SiO2 on Si(001) (model 2), Si atom (bonded to 1 O at 1.66 Å, 1 N at 1.70 Å and 2 Si at 2.35 to 2.37 Å; bonded to the added N; 2.7 Å into the Si from the interface) at a regular Si-Si bond with added NH (charge 0; 1.4 Å into the Si from the interface) in a stack
functional: HSE06 ΔSCF
remark: atoms' shifts narrowly missed their lab check; one small model of the interface; the frozen core made Si's shifts 12% too large in test molecules
Si 2p core-level shift (CLS) referenced to the same atom in the defect-free cell: 0.30 eV